First-principles data

Formula, Symmetry, System, Theory, Ionization potential [eV]
(111) diamond cubic Si surface, "Fd-3m, no. 227", 12.6 Å thick hydrogen-passivated film, DFT (PBE), 4.79